Calculated properties

HSE06 on r2SCAN+rVV10 geometries run on Pca21-phase HfO2 doped with 6.25% Al and 3.12% Ce (cation-site basis) and containing 1.56% compensating O vacancies (O-site basis), zero pressure, single Hf29Al2CeO63 SQS realization, lowest switching path found with all atoms free to move independently, 32 f.u. (remark: not checked against measurements) finished: switching barrier = 32.2 meV per formula unit
RPBE//r2SCAN+rVV10 run on Br-covered Al(110) at a coverage of 8.9 Br atoms/nm², starting from the clean surface, removal of one surface atom as AlBr2(g), surface area of 0.90 nm² per cell (remark: not checked against measurements; a rebuilt layer, which a real surface needn't reach; an upper bound) finished: removal energy (at the easiest site found, with any ligands taken from the surface) = 1.64 eV
PBEsol on r2SCAN+rVV10 geometries run on a free-standing (112) film of 2 cation layers cut from anatase (I41/amd) TiO2, bare (remark: not checked against measurements; the film left that phase as it relaxed, and what it became depends on the search) finished: excess energy per surface area (mean of both faces, relative to the crystal) = 0.636 J/m², magnitude of the difference between its faces' vacuum levels = 0.00 eV
r2SCAN+rVV10 run on monoclinic (P21/c) HfO2 with Ca on 3.12% of the cation sites and compensating vacancies on 1.56% of the O sites, clamped to the polar phase's (111) plane at +2% biaxial strain, in its own lowest orientation, one quasi-random Hf31CaO63 cell finished: density = 10.245 g/cm³, effective polar phonon frequency = 338 cm-1
optB88-vdW//rev-vdW-DF2 run on Al(CH2CHCH2)(N(CH3)2)(ads) → Al(CH2CHCH2)(ads) + N(CH3)2(ads) on CoAl(110) (Al/Co-terminated) (remark: this method puts whole depositions too far uphill) finished: reaction energy (each species adsorbed separately) = 0.35 eV
rev-vdW-DF2 run on atomic H adsorbed on Mo(110) precovered with 11.4 O per nm², 1.75 nm² cell (remark: the layer has a lower arrangement that the search missed) finished: net Bader charge on the adsorbate = -0.38 e, work function change on adsorption = 0.00 eV, highest harmonic wavenumber of the adsorbate = 1254 cm-1
scalar-relativistic Hartree-Fock run on pair of neutral Y and Lu atoms in vacuum, lowest electronic state found, relative to the separated-atom limit (remark: not checked against measurements) finished: interaction energy (1.4 Å apart) = 44.16 eV, interaction energy (1.5 Å apart) = 30.54 eV, interaction energy (1.6 Å apart) = 21.32 eV, interaction energy (1.8 Å apart) = 10.42 eV, interaction energy (2 Å apart) = 5.258 eV, interaction energy (2.2 Å apart) = 2.540 eV
r²SCAN run on Si dangling bond with mixed Ge/O/Si backbonding near the interface of a HfO2/SiO2 stack on Si0.75Ge0.25(001) pseudomorphic to Si, 0.6 Å into the Si0.75Ge0.25 from interface 1, the upper (001) face of Si0.75Ge0.25 against SiO2, total charge 0, reaction: Si-H → bare Si + H on a nearby anion (remark: one path at one site in one model; the products have a lower arrangement; only H's modes are counted; the same calculation in HSE06 missed its lab check) finished: zero-point correction to the forward barrier (with hydrogen) = 0.067 eV, zero-point correction to the forward barrier (with deuterium) = 0.048 eV, zero-point correction to the reverse barrier (with hydrogen) = -0.019 eV, zero-point correction to the reverse barrier (with deuterium) = -0.014 eV, zero-point correction to the reaction energy (with hydrogen) = 0.087 eV, zero-point correction to the reaction energy (with deuterium) = 0.061 eV
rev-vdW-DF2//r2SCAN+rVV10 run on clean Ru(0001) surface, MoCl5 adsorbed on a full inhibitor layer of bis(dimethylamino)dimethylsilane (bound by SiMe2(NMe2)2 → SiC6H17N2* + ½ H2; 1.9 per nm²), less one molecule per cell,, A = 1.57 nm² per cell (remark: not checked against measurements) finished: molecular adsorption energy (negative if bound) = -5.36 eV
r2SCAN-D4//ωB97X-D3(BJ) run on electron-induced breakup of a free Nb(O)H2 molecule into structurally rearranged NbH2⁺, a neutral oxygen atom and 2 outgoing electrons (remark: not checked against measurements) finished: thermochemical threshold energy at 0 K = 15.01 eV
HSE06 run on near-interface Ga dangling bond with three As back-bonds at Al2O3/In0.5Ga0.5As(110), distance into In0.5Ga0.5As from interface 1: 1.1 Å (upper (110) face of In0.5Ga0.5As, Al2O3 overlayer) (remark: one site in one model; one charge is only metastable; this method failed its lab check on Si and SiC) finished: transition level above valence band of In0.5Ga0.5As (+1/0) = 1.02 eV, transition level below conduction band of In0.5Ga0.5As (+1/0) = -0.50 eV, transition level above valence band of amorphous Al2O3 (+1/0) = 5.12 eV, transition level below conduction band of amorphous Al2O3 (+1/0) = 0.32 eV
HSE06 (partly with r2SCAN force constants) + T-matrix and Boltzmann transport run on α-aluminum oxide, As_Al defect, neutral defect, directionally averaged (remark: the same calculation in r2SCAN missed its lab check) finished: threshold defect concentration (lowering the lattice thermal conductivity at 300 K by 10%) = 2.6e+19 cm⁻³, threshold defect concentration (lowering the lattice thermal conductivity at 300 K by 50%) = 4.8e+20 cm⁻³
scalar-relativistic LDA run on pair of neutral Ni and Cd atoms in vacuum, lowest electronic state found, relative to the separated-atom limit (remark: not checked against measurements) finished: interaction energy (2.2 Å apart) = -0.856 eV, interaction energy (2.4 Å apart) = -1.126 eV
transition-state theory on r2SCAN+rVV10 run on otherwise H-covered Si(001)-2×1, with its top layer of Ge, reaction PHC(CH3)3* → PH2* + CH2C(CH3)2(g) (β-hydride elimination; the group's β H atom goes to the P atom that bore the alkyl) at the two atoms of one dimer (Ge-PHC(CH3)3 and Ge-H), 2.36 nm² cell (remark: not checked against measurements; a lower path may exist) finished: log10 of the rate constant of crossing the barrier in s⁻¹ (400 °C) = -4.6, log10 of the rate constant of crossing the barrier in s⁻¹ (600 °C) = -0.2, log10 of the rate constant of crossing the barrier in s⁻¹ (800 °C) = 2.5, log10 of the rate constant of crossing the barrier in s⁻¹ (1000 °C) = 4.4
r²SCAN run on α-quartz silica, Sn_Si-V_O, net charge +2 e (remark: such values missed their lab check; an unsure alignment) finished: initial-state O 1s binding-energy shift from the perfect crystal (one atom 3.1 Å from the defect's centre) = 1.42 eV, initial-state Si 2p binding-energy shift from the perfect crystal (one atom 3.9 Å from the defect's centre) = 1.58 eV, initial-state Si 2p binding-energy shift from the perfect crystal (one atom 4.2 Å from the defect's centre) = 1.32 eV, initial-state O 1s binding-energy shift from the perfect crystal (one atom 4.5 Å from the defect's centre) = 2.76 eV, initial-state Si 2p binding-energy shift from the perfect crystal (one atom 4.6 Å from the defect's centre) = 1.44 eV, initial-state O 1s binding-energy shift from the perfect crystal (one atom 4.7 Å from the defect's centre) = 3.82 eV
PBE0-D3(BJ)//ωB97X-D3(BJ) run on gas-phase electron-impact dissociative ionization e + TiHF → TiF⁺ + H + 2e (remark: not checked against measurements) finished: thermochemical threshold energy at 0 K = 9.67 eV